Relaxed structures from a DFT study of O on C's site next to Sc on Si's site in SiC (P63mc)

They can include metastable forms and reference structures, such as a clean host or a free molecule. Learned potentials proposed many of the starting structures, and made any amorphous part.

A periodic cell (C199OScSi199, charge +1), relaxed in HSE06:
400
Lattice="15.3642 0 0 -7.6821 13.3058 0 0 0 20.1129" pbc="T T T"
Si 3.073 0 -0.002
Si 6.145 0 -0.001
Si 9.218 0 -0.001
Si -3.073 5.322 -0.001
Si -4.609 7.984 -0.001
Si -1.536 7.985 0.001
Si -6.146 10.645 -0.002
Si -3.073 10.645 0
Si -0.001 10.644 0.001
C 3.072 0.001 1.889
C 6.143 0 1.889
C 9.217 0.001 1.885
C 12.289 0.001 1.884
C 15.361 0.002 1.885
C -1.538 2.663 1.884
C 1.535 2.663 1.884
C 4.608 2.663 1.883
C 7.681 2.662 1.884
C 10.753 2.662 1.885
C -3.074 5.323 1.885
C -0.001 5.323 1.884
C 3.072 5.323 1.884
C 6.145 5.323 1.883
C 9.217 5.323 1.883
C -4.611 7.986 1.889
C -1.538 7.987 1.891
C 1.536 7.984 1.883
C 4.608 7.984 1.884
C 7.68 7.984 1.883
C -6.147 10.645 1.889
C -3.075 10.646 1.89
C -0.004 10.644 1.891
C 3.071 10.645 1.884
C 6.144 10.645 1.884
Si -0.003 1.777 2.509
Si 3.071 1.778 2.507
Si 6.145 1.777 2.509
Si 9.217 1.775 2.512
Si 12.289 1.775 2.511
Si -1.538 4.437 2.512
Si 1.535 4.438 2.51
Si 4.608 4.437 2.51
Si 7.681 4.436 2.51
Si 10.754 4.436 2.512
Si -3.074 7.096 2.512
Si 0.001 7.097 2.51
Si 3.072 7.097 2.511
Si 6.144 7.096 2.51
Si 9.216 7.096 2.509
Si -4.609 9.759 2.514
Si -1.542 9.761 2.52
Si 1.536 9.757 2.51
Si 4.606 9.757 2.51
Si 7.678 9.757 2.507
Si -6.15 12.421 2.506
Si -3.074 12.418 2.514
Si 0 12.42 2.512
Si 3.071 12.419 2.512
Si 6.142 12.42 2.509
C -0.003 1.778 4.404
C 3.07 1.78 4.404
C 6.144 1.778 4.4
C 9.217 1.775 4.405
C 12.289 1.776 4.405
C -1.538 4.438 4.405
C 1.535 4.439 4.403
C 4.608 4.437 4.404
C 7.68 4.436 4.402
C 10.753 4.436 4.405
C -3.075 7.097 4.405
C 0.001 7.098 4.401
C 3.072 7.097 4.404
C 6.144 7.097 4.404
C 9.214 7.096 4.4
C -4.612 9.761 4.419
C -1.547 9.764 4.426
C 1.536 9.756 4.401
C 4.606 9.757 4.403
C 7.676 9.757 4.404
C -6.152 12.422 4.404
C -3.078 12.419 4.419
C -0.002 12.42 4.405
C 3.07 12.419 4.405
C 6.141 12.42 4.404
Si 3.066 0.011 5.002
Si 6.15 0.009 5.018
Si 9.217 0.001 5.027
Si 12.285 0.002 5.023
Si 15.354 0.006 5.017
Si 1.531 2.669 5.019
Si 4.611 2.666 5.021
Si 7.682 2.664 5.022
Si 10.752 2.663 5.025
Si 13.823 2.665 5.023
Si -0.001 5.325 5.023
Si 3.072 5.324 5.024
Si 6.145 5.323 5.023
Si 9.216 5.321 5.022
Si 12.289 5.323 5.027
Si -1.534 7.979 5.023
Si 1.536 7.983 5.025
Si 4.607 7.983 5.024
Si 7.679 7.98 5.021
Si 10.749 7.976 5.018
Si -3.081 10.649 5.046
Si 0.005 10.645 5.023
Si 3.07 10.644 5.023
Si 6.136 10.645 5.019
Si 9.206 10.645 5.002
C 3.057 0.018 6.914
C 6.146 0.014 6.898
C 9.215 0 6.915
C 12.286 0.001 6.912
C 15.353 0.006 6.91
C -1.54 2.665 6.912
C 1.532 2.67 6.907
C 4.607 2.661 6.912
C 7.681 2.665 6.909
C 10.752 2.663 6.913
C -3.074 5.325 6.915
C 0.001 5.324 6.909
C 3.073 5.322 6.912
C 6.145 5.323 6.912
C 9.215 5.321 6.909
C -1.528 7.979 6.9
C 1.538 7.982 6.912
C 4.609 7.983 6.912
C 7.681 7.986 6.912
C 10.743 7.976 6.898
C 0.008 10.639 6.9
C 3.072 10.643 6.909
C 6.136 10.644 6.907
C 9.195 10.649 6.914
C -3.096 10.658 7.016
Si -4.668 11.565 7.411
Si 1.511 0.91 7.527
Si 4.618 0.891 7.526
Si 7.686 0.897 7.544
Si 10.75 0.89 7.542
Si 13.813 0.895 7.539
Si 6.148 3.549 7.538
Si 9.217 3.549 7.541
Si -0.006 3.555 7.538
Si 3.072 3.553 7.538
Si 12.287 3.551 7.542
Si -1.533 6.205 7.546
Si 1.537 6.21 7.542
Si 4.609 6.209 7.54
Si 7.682 6.207 7.538
Si 10.749 6.201 7.544
Si -3.073 8.807 7.549
Si 0.003 8.869 7.542
Si 3.073 8.87 7.542
Si 6.141 8.869 7.538
Si 9.219 8.86 7.525
Si 1.542 11.53 7.546
Si 4.6 11.533 7.538
Si 7.649 11.542 7.527
Si -1.482 11.563 7.549
O -4.886 11.691 9.323
C 4.598 0.845 9.423
C 1.507 0.905 9.423
C 7.697 0.919 9.435
C 10.755 0.89 9.433
C 13.817 0.893 9.431
C -0.002 3.543 9.431
C 3.074 3.543 9.432
C 6.144 3.542 9.432
C 9.217 3.549 9.433
C 12.289 3.547 9.433
C -1.514 6.176 9.436
C 1.543 6.204 9.434
C 4.613 6.207 9.433
C 7.686 6.214 9.432
C 10.735 6.181 9.435
C -3.062 8.672 9.379
C 0.008 8.866 9.433
C 3.081 8.868 9.434
C 6.151 8.872 9.432
C 9.249 8.902 9.423
C 1.576 11.529 9.436
C 4.613 11.536 9.431
C 7.651 11.548 9.423
C -1.359 11.621 9.379
Sc -3.134 10.679 9.931
Si 6.191 0.006 10.061
Si 9.224 -0.001 10.056
Si 12.283 0.003 10.057
Si 15.335 0.017 10.064
Si 3.024 0.131 10.073
Si 1.526 2.686 10.06
Si 4.609 2.663 10.058
Si 7.691 2.671 10.061
Si 10.753 2.662 10.057
Si 13.821 2.667 10.057
Si -3.07 5.318 10.056
Si 0.01 5.312 10.06
Si 3.077 5.324 10.057
Si 6.145 5.323 10.057
Si 9.214 5.309 10.061
Si -1.519 7.948 10.056
Si 10.773 7.941 10.061
Si 1.542 7.98 10.057
Si 4.61 7.979 10.057
Si 7.68 7.982 10.058
Si 0.039 10.647 10.056
Si 3.087 10.641 10.06
Si 6.119 10.641 10.06
Si 9.081 10.621 10.073
C 6.15 0.001 11.945
C 9.22 -0.001 11.942
C 12.291 0 11.941
C 15.36 0.002 11.941
C -1.537 2.662 11.941
C 1.538 2.658 11.941
C 4.612 2.654 11.938
C 7.684 2.663 11.945
C 10.755 2.661 11.942
C -3.071 5.321 11.942
C 0.006 5.317 11.945
C 3.077 5.319 11.941
C 6.149 5.32 11.941
C 9.217 5.32 11.945
C -4.608 7.979 11.945
C -1.529 7.977 11.944
C 1.542 7.98 11.943
C 4.614 7.982 11.941
C 7.69 7.985 11.938
C 0.009 10.641 11.944
C 3.08 10.642 11.945
C 6.149 10.645 11.941
C -6.126 10.658 11.915
C -4.611 13.282 11.915
C -3.068 10.642 12.062
Si -0.004 1.779 12.575
Si 3.075 1.779 12.57
Si 6.154 1.771 12.576
Si 9.22 1.773 12.573
Si 12.29 1.775 12.573
Si -1.535 4.437 12.573
Si 1.54 4.437 12.576
Si 4.612 4.435 12.572
Si 7.685 4.434 12.577
Si 10.757 4.435 12.573
Si -3.065 7.095 12.575
Si 0.005 7.094 12.575
Si 3.076 7.095 12.573
Si 6.147 7.094 12.572
Si 9.225 7.091 12.576
Si -4.586 9.75 12.59
Si -1.532 9.755 12.583
Si 1.541 9.755 12.575
Si 4.609 9.754 12.576
Si 7.679 9.753 12.57
Si -6.156 12.424 12.575
Si -3.054 12.403 12.59
Si 0.006 12.413 12.575
Si 3.072 12.417 12.573
Si 6.139 12.42 12.575
C 0 1.773 14.462
C 3.073 1.768 14.456
C 6.149 1.775 14.464
C 9.22 1.773 14.464
C 12.292 1.774 14.463
C -1.535 4.435 14.464
C 1.539 4.433 14.464
C 4.611 4.432 14.461
C 7.684 4.434 14.466
C 10.757 4.435 14.464
C -3.071 7.097 14.466
C 0.005 7.093 14.466
C 3.077 7.094 14.463
C 6.149 7.096 14.461
C 9.22 7.093 14.464
C -1.522 9.749 14.478
C -4.621 9.75 14.477
C 1.542 9.755 14.466
C 4.613 9.756 14.464
C 7.687 9.76 14.456
C -6.143 12.417 14.459
C -3.073 12.433 14.477
C 0.001 12.417 14.466
C 3.074 12.418 14.464
C 6.147 12.419 14.462
Si 0 0 15.086
Si 3.076 0 15.092
Si 6.149 0.002 15.092
Si 12.29 0.001 15.086
Si -1.538 2.662 15.086
Si 1.536 2.66 15.084
Si 4.613 2.659 15.084
Si 7.685 2.661 15.087
Si 10.755 2.661 15.086
Si -3.071 5.323 15.087
Si 0.002 5.321 15.087
Si 3.075 5.321 15.086
Si 6.148 5.321 15.085
Si 9.22 5.32 15.087
Si -1.531 7.981 15.092
Si 1.539 7.982 15.087
Si 4.612 7.982 15.086
Si 7.686 7.981 15.084
Si 10.755 7.979 15.092
Si -6.144 10.642 15.092
Si -3.069 10.642 15.077
Si 0.005 10.641 15.092
Si 3.075 10.644 15.087
Si 6.147 10.645 15.084
Si 1.537 13.304 15.087
C 0.001 0 16.97
C 3.071 0 16.974
C 6.148 0 16.976
C 9.22 -0.001 16.972
C 12.292 0 16.97
C -1.536 2.661 16.97
C 1.538 2.659 16.969
C 4.609 2.659 16.968
C 7.683 2.66 16.971
C 10.756 2.661 16.971
C -3.072 5.322 16.972
C 0.001 5.321 16.972
C 3.074 5.321 16.97
C 6.146 5.322 16.969
C 9.22 5.322 16.971
C -4.608 7.981 16.976
C -1.535 7.981 16.976
C 1.538 7.983 16.972
C 4.611 7.983 16.97
C 7.683 7.985 16.968
C -6.147 10.646 16.974
C -3.072 10.644 16.969
C 0.003 10.645 16.976
C 3.074 10.644 16.972
C 6.148 10.644 16.969
Si 1.536 0.887 17.601
Si 4.61 0.886 17.6
Si 7.684 0.886 17.602
Si 10.755 0.887 17.599
Si 13.827 0.887 17.598
Si 0 3.548 17.598
Si 3.073 3.548 17.598
Si 6.146 3.548 17.598
Si 9.219 3.548 17.599
Si 12.291 3.548 17.599
Si -1.536 6.209 17.602
Si 1.537 6.209 17.599
Si 4.61 6.209 17.598
Si 7.683 6.209 17.598
Si 10.756 6.208 17.602
Si -3.071 8.87 17.6
Si 0.001 8.87 17.602
Si 3.074 8.87 17.599
Si 6.146 8.87 17.598
Si 9.22 8.87 17.6
Si -4.607 11.53 17.6
Si -1.536 11.53 17.6
Si 1.537 11.532 17.602
Si 4.61 11.531 17.598
Si 7.682 11.532 17.601
C 1.536 0.887 19.493
C 4.608 0.887 19.492
C 7.682 0.887 19.493
C 10.754 0.887 19.491
C 13.827 0.887 19.49
C 0 3.548 19.49
C 3.072 3.548 19.489
C 6.145 3.548 19.489
C 9.218 3.548 19.49
C 12.291 3.548 19.491
C -1.537 6.21 19.494
C 1.536 6.209 19.49
C 4.609 6.209 19.49
C 7.682 6.21 19.489
C 10.755 6.21 19.493
C -3.073 8.871 19.494
C 0 8.87 19.494
C 3.073 8.871 19.49
C 6.145 8.871 19.489
C 9.218 8.871 19.492
C -4.609 11.532 19.493
C -1.537 11.531 19.494
C 1.536 11.532 19.494
C 4.609 11.532 19.49
C 7.682 11.532 19.493
Si -0.002 0.001 20.11
Si 12.29 0 20.11
Si -1.537 2.662 20.11
Si 1.536 2.662 20.11
Si 4.609 2.662 20.109
Si 7.682 2.662 20.11
Si 10.754 2.661 20.111
Si 0 5.322 20.11
Si 3.072 5.323 20.109
Si 6.145 5.323 20.109
Si 9.218 5.322 20.11
Si 1.537 7.983 20.11
Si 4.609 7.983 20.109
Si 7.681 7.984 20.109
Si 3.073 10.645 20.11
Si 6.144 10.645 20.11

A periodic cell (C199OScSi199, net moment 1 μB), relaxed in HSE06:
400
Lattice="15.3642 0 0 -7.6821 13.3058 0 0 0 20.1129" pbc="T T T"
Si -0.001 0 -0.001
Si 3.072 -0.001 0
Si 6.145 -0.001 0
Si 9.219 0 0
Si 12.291 0 -0.001
Si -1.537 2.661 -0.001
Si 1.536 2.66 0.001
Si -0.001 5.322 0.001
Si 3.072 5.321 -0.001
Si -1.537 7.984 -0.001
Si 1.536 7.983 0
Si -3.074 10.644 -0.002
Si -0.001 10.645 0
Si 3.073 10.646 0
C 9.217 -0.001 1.885
C 12.289 0 1.885
C 15.361 0 1.885
C 1.533 2.661 1.886
C 4.606 2.66 1.883
C 7.679 2.658 1.881
C 10.752 2.66 1.884
C 13.825 2.661 1.886
C -0.004 5.323 1.888
C 3.069 5.321 1.885
C 6.141 5.32 1.88
C 9.213 5.316 1.876
C 12.288 5.32 1.884
C -1.54 7.984 1.887
C 1.532 7.982 1.886
C 4.604 7.983 1.882
C 7.673 7.982 1.875
C 10.749 7.981 1.883
C -3.076 10.643 1.885
C -0.003 10.643 1.888
C 3.071 10.645 1.885
C 6.141 10.644 1.882
C 9.214 10.644 1.883
C -4.611 13.304 1.887
C -1.54 13.303 1.887
Si -0.003 1.773 2.514
Si 3.069 1.774 2.513
Si 6.141 1.773 2.51
Si 9.215 1.773 2.513
Si 12.288 1.773 2.513
Si -1.54 4.434 2.514
Si 1.533 4.435 2.515
Si 4.605 4.433 2.511
Si 7.675 4.431 2.507
Si 10.75 4.433 2.509
Si -3.077 7.094 2.507
Si -0.005 7.097 2.515
Si 3.069 7.095 2.512
Si 6.138 7.093 2.506
Si 9.205 7.09 2.495
Si -4.613 9.759 2.509
Si -1.541 9.758 2.516
Si 1.535 9.756 2.512
Si 4.606 9.756 2.511
Si 7.676 9.755 2.506
Si -6.15 12.419 2.512
Si -3.077 12.415 2.517
Si -0.002 12.418 2.514
Si 3.07 12.418 2.514
Si 6.142 12.418 2.513
C -0.005 1.774 4.406
C 3.067 1.775 4.402
C 6.139 1.773 4.399
C 9.214 1.773 4.405
C 12.287 1.774 4.406
C -1.541 4.435 4.406
C 1.529 4.437 4.407
C 4.601 4.432 4.403
C 7.671 4.429 4.397
C 10.748 4.434 4.403
C -3.082 7.094 4.4
C -0.01 7.098 4.413
C 3.065 7.094 4.403
C 6.132 7.091 4.397
C 9.192 7.084 4.378
C -4.617 9.755 4.403
C -1.544 9.758 4.413
C 1.536 9.755 4.4
C 4.604 9.755 4.402
C 7.672 9.753 4.396
C -6.152 12.418 4.402
C -3.079 12.412 4.414
C -0.003 12.418 4.404
C 3.07 12.418 4.406
C 6.141 12.418 4.405
Si 3.065 0.003 5.025
Si 6.142 0.002 5.022
Si 9.215 -0.001 5.028
Si 12.288 -0.001 5.027
Si 15.36 -0.001 5.028
Si 1.531 2.662 5.028
Si 4.603 2.659 5.026
Si 7.674 2.657 5.023
Si 10.75 2.659 5.025
Si 13.824 2.66 5.028
Si -0.007 5.322 5.03
Si 3.067 5.321 5.027
Si 6.136 5.318 5.021
Si 9.203 5.314 5.012
Si 12.286 5.319 5.022
Si -1.547 7.984 5.024
Si 1.533 7.984 5.026
Si 4.6 7.981 5.022
Si 7.664 7.978 5.011
Si 10.721 7.967 4.976
Si -3.081 10.642 5.039
Si 0.004 10.643 5.021
Si 3.071 10.643 5.026
Si 6.139 10.643 5.023
Si 9.205 10.643 5.016
C 10.691 7.948 6.844
C 3.066 0.007 6.901
C 6.14 0.005 6.898
C 9.216 0 6.915
C 12.289 0.001 6.913
C 15.36 0.001 6.914
C 1.53 2.666 6.913
C 4.603 2.659 6.911
C 7.674 2.657 6.908
C 10.751 2.662 6.912
C 13.825 2.664 6.914
C -0.009 5.329 6.919
C 3.066 5.322 6.913
C 6.134 5.317 6.908
C 9.197 5.31 6.898
C 12.286 5.322 6.913
C -1.565 7.99 6.937
C 1.528 7.983 6.912
C 4.598 7.98 6.908
C 7.656 7.975 6.897
C 0.012 10.639 6.898
C 3.074 10.643 6.911
C 6.138 10.643 6.908
C 9.199 10.639 6.895
C -3.086 10.628 6.967
Si -3.163 8.817 7.408
Si 1.532 0.892 7.548
Si 4.605 0.883 7.542
Si 7.678 0.887 7.546
Si 10.753 0.888 7.543
Si 13.825 0.889 7.544
Si 3.069 3.547 7.543
Si 6.139 3.544 7.541
Si 9.208 3.54 7.536
Si 12.288 3.547 7.542
Si -0.004 3.552 7.546
Si 1.534 6.211 7.544
Si 4.602 6.207 7.54
Si 7.666 6.204 7.534
Si 10.73 6.184 7.511
Si 0.001 8.879 7.542
Si 3.07 8.871 7.543
Si 6.129 8.87 7.536
Si 9.179 8.869 7.512
Si -1.496 11.549 7.542
Si 1.544 11.532 7.547
Si 4.607 11.533 7.542
Si 7.67 11.532 7.543
Si -1.544 6.212 7.551
Si -4.655 11.552 7.552
O -3.486 8.683 9.098
C 1.525 0.916 9.438
C 4.611 0.883 9.432
C 7.699 0.916 9.436
C 10.764 0.899 9.433
C 13.827 0.897 9.435
C 6.144 3.548 9.433
C 9.218 3.548 9.428
C -0.004 3.563 9.437
C 3.073 3.55 9.435
C 12.294 3.563 9.433
C -1.536 6.233 9.447
C 1.542 6.213 9.437
C 4.608 6.209 9.433
C 7.672 6.207 9.428
C 10.731 6.179 9.408
C 0.081 8.895 9.43
C 3.099 8.875 9.435
C 6.134 8.873 9.428
C 9.167 8.873 9.41
C 1.589 11.542 9.437
C 4.616 11.54 9.433
C 7.649 11.535 9.433
C -4.746 11.606 9.387
C -1.359 11.62 9.369
Si 6.168 0.009 10.05
Si 9.198 5.304 10.05
Si 10.619 7.91 9.999
Sc -3.021 10.482 9.963
Si 9.191 10.668 10.048
Si -0.001 0.007 10.054
Si 3.059 0.003 10.052
Si 9.228 0.011 10.054
Si 12.295 0.006 10.055
Si -1.535 2.669 10.057
Si 1.532 2.673 10.059
Si 4.609 2.655 10.055
Si 7.685 2.669 10.056
Si 10.758 2.668 10.054
Si -3.075 5.332 10.059
Si 0.009 5.328 10.067
Si 3.077 5.319 10.058
Si 6.139 5.318 10.054
Si 1.583 7.983 10.065
Si 4.616 7.981 10.057
Si 7.65 7.982 10.05
Si 3.097 10.65 10.06
Si 6.136 10.649 10.056
Si 0.052 10.679 10.056
Si -1.321 7.944 10.175
C 0.003 0.002 11.941
C 3.077 0 11.944
C 6.153 0.002 11.943
C 9.225 0.004 11.942
C 12.296 0.004 11.942
C -1.533 2.666 11.943
C 1.54 2.664 11.945
C 4.613 2.66 11.942
C 7.687 2.667 11.943
C 10.759 2.667 11.94
C -3.068 5.329 11.94
C 3.079 5.322 11.945
C 6.149 5.323 11.941
C 9.223 5.326 11.934
C -4.575 8.004 11.874
C 4.62 7.983 11.944
C 7.687 7.986 11.935
C -6.146 10.645 11.939
C 0.015 10.646 11.948
C 3.084 10.646 11.946
C 6.147 10.645 11.943
C 0.01 5.323 11.951
C -1.493 7.976 12.018
C 1.555 7.983 11.952
C -3.059 10.641 12.088
Si 9.229 7.104 12.549
Si 0.004 1.775 12.571
Si 3.077 1.77 12.571
Si 6.151 1.772 12.57
Si 9.222 1.777 12.57
Si 12.295 1.777 12.57
Si -1.529 4.438 12.574
Si 1.545 4.431 12.577
Si 4.614 4.432 12.571
Si 7.685 4.437 12.571
Si 10.759 4.438 12.568
Si -3.057 7.101 12.567
Si 0.036 7.084 12.609
Si 3.088 7.095 12.578
Si 6.153 7.095 12.572
Si -4.597 9.776 12.583
Si -1.525 9.772 12.611
Si 1.549 9.761 12.579
Si 4.616 9.758 12.575
Si 7.686 9.763 12.569
Si -6.139 12.42 12.569
Si -3.066 12.413 12.583
Si 0.005 12.422 12.573
Si 3.078 12.421 12.571
Si 6.15 12.421 12.57
C 9.232 7.101 14.444
C 0.003 1.775 14.463
C 3.076 1.776 14.465
C 6.151 1.777 14.464
C 9.223 1.776 14.462
C 12.295 1.776 14.462
C -1.531 4.439 14.465
C 1.543 4.434 14.468
C 4.615 4.435 14.464
C 7.688 4.438 14.462
C 10.761 4.438 14.459
C -3.068 7.103 14.459
C 0.022 7.089 14.491
C 3.084 7.095 14.469
C 6.153 7.096 14.462
C -4.618 9.748 14.476
C -1.512 9.754 14.497
C 1.546 9.757 14.471
C 4.615 9.757 14.466
C 7.683 9.759 14.461
C -6.141 12.418 14.464
C -3.068 12.435 14.481
C 0.005 12.42 14.468
C 3.078 12.42 14.464
C 6.149 12.42 14.462
Si 0.005 0 15.084
Si 3.078 0.003 15.09
Si 6.15 0.004 15.09
Si 9.222 0.001 15.085
Si 12.295 0.002 15.083
Si -1.532 2.662 15.084
Si 1.541 2.66 15.086
Si 4.613 2.66 15.084
Si 7.686 2.663 15.082
Si 10.759 2.663 15.082
Si -3.068 5.327 15.083
Si 0.009 5.318 15.096
Si 3.079 5.321 15.087
Si 6.15 5.322 15.083
Si 9.225 5.326 15.076
Si -4.605 7.986 15.089
Si -1.522 7.983 15.094
Si 1.551 7.984 15.098
Si 4.618 7.984 15.086
Si 7.69 7.986 15.077
Si -6.145 10.644 15.088
Si -3.067 10.648 15.076
Si 0.013 10.647 15.099
Si 3.08 10.646 15.087
Si 6.149 10.646 15.084
C 0.002 0.001 16.971
C 3.072 0.001 16.976
C 6.151 0.002 16.976
C 9.222 0.001 16.972
C 12.294 0.001 16.97
C -1.534 2.662 16.971
C 1.538 2.66 16.973
C 4.611 2.661 16.971
C 7.685 2.662 16.969
C 10.758 2.663 16.968
C -3.07 5.324 16.969
C 0.003 5.319 16.979
C 3.076 5.322 16.973
C 6.148 5.322 16.969
C 9.222 5.325 16.964
C -4.606 7.981 16.973
C -1.533 7.98 16.979
C 1.543 7.985 16.98
C 4.613 7.984 16.972
C 7.687 7.983 16.964
C -6.145 10.646 16.974
C -3.071 10.645 16.97
C 0.007 10.647 16.982
C 3.077 10.646 16.974
C 6.149 10.646 16.97
Si 1.538 0.887 17.602
Si 4.611 0.886 17.6
Si 7.685 0.887 17.601
Si 10.757 0.888 17.598
Si 13.83 0.888 17.598
Si 0.002 3.546 17.603
Si 3.075 3.547 17.6
Si 6.147 3.547 17.597
Si 9.22 3.549 17.594
Si 12.294 3.549 17.597
Si -1.534 6.208 17.603
Si 1.54 6.209 17.603
Si 4.612 6.209 17.599
Si 7.684 6.209 17.594
Si 10.757 6.209 17.598
Si -3.07 8.872 17.599
Si 0.004 8.871 17.604
Si 3.078 8.873 17.603
Si 6.149 8.871 17.595
Si 9.221 8.871 17.597
Si -4.607 11.532 17.599
Si -1.535 11.532 17.6
Si 1.541 11.534 17.604
Si 4.612 11.533 17.599
Si 7.684 11.533 17.599
C 1.535 0.887 19.494
C 4.609 0.886 19.492
C 7.682 0.886 19.492
C 10.755 0.887 19.49
C 13.827 0.887 19.491
C -0.001 3.547 19.494
C 3.072 3.547 19.491
C 6.145 3.547 19.489
C 9.218 3.547 19.486
C 12.291 3.548 19.49
C -1.537 6.208 19.495
C 1.536 6.209 19.494
C 4.608 6.209 19.49
C 7.681 6.208 19.485
C 10.754 6.208 19.49
C -3.073 8.87 19.492
C 0 8.87 19.495
C 3.073 8.871 19.494
C 6.145 8.871 19.486
C 9.217 8.87 19.489
C -4.61 11.531 19.492
C -1.537 11.531 19.493
C 1.537 11.532 19.495
C 4.609 11.533 19.49
C 7.681 11.532 19.491
Si 4.608 2.66 20.11
Si 7.682 2.66 20.109
Si 10.754 2.661 20.109
Si 6.144 5.321 20.107
Si 9.217 5.319 20.105
Si 12.29 5.321 20.111
Si 4.609 7.983 20.109
Si 7.679 7.983 20.104
Si 10.754 7.983 20.108
Si -6.147 10.645 20.109
Si 6.145 10.645 20.109
